Calculated properties

compound	case	functional	remark	result
monoclinic zirconium dioxide	pair made of a substitutional Ga impurity at the Zr site and a substitutional Cl impurity at the O site (GaZr–ClO), charge -1, spin 1/2, on the O site with 3 Zr at a mean 2.09 Å, about C1 symmetry, nucleus: Zr with 7 O at 2.05 to 2.30 Å, 3.29 Å from the atom with the most spin	HSE06	hardly checked against measurements for such a metal; this charge is never the stable one; much of the isotropic part may be the PAW potential's error; the isotropic part is numerically unsure by about 3 MHz; the orbital term is left out, and may be large; the isotropic part lacks core polarization	⁹¹Zr isotropic hyperfine coupling constant 8.49 MHz
clean β-Si$_3$N$_4$(0001) surface	surface N atom (bonded to 2 Si, and to W of the adsorbate; 0.3 Å below the adsorbate-free surface's top heavy atom; one of 2 alike) beside the adsorbed product of the step WF5* → WF4* + F* (earlier: WF6 dissociates at its bond to F), adsorbate coverage of 0.67 per nm²	HSE06 ΔSCF on r2SCAN+rVV10 geometries	its lab check passed, but had no case like this; the surface is metastable, as it has a lower form; the product may have lower forms; less sure, as electrons probably drifted into a level that the hole pulls down	N 1s binding energy (referenced to the vacuum level of the adsorbate-free surface, calibrated to one measured line) 403.37 eV; N 1s binding energy shift relative to the substrate peak 0.71 eV
reaction Si$_2$H$_6$* → 2 SiH$_3$* on Si-terminated tetragonal MoSi$_2$(112) precovered with 8.1 Cl per nm²	1.24 nm² of surface per periodic cell	RPBE//rev-vdW-DF2	not checked against measurements; the surface itself rearranges; the layer rearranges into a higher form than its reference, and a lower one may exist; the layer has a lower arrangement that the search missed; may include a further rebuilding of the surface	energy of reaction with all species adsorbed separately 1.50 eV
zircon-type ZrSiO$_4$	pair made of a substitutional N impurity at the O site and a substitutional F impurity at the O site (NO–FO), charge 0, atom: F with 1 Si at 1.71 Å and 2 Zr at 2.24 to 2.59 Å, part of the defect	HSE06 ΔSCF on r2SCAN geometries	such values missed their lab check, which had only other elements	F 1s XPS chemical shift vs. F on the O site (q = +1) -0.89 eV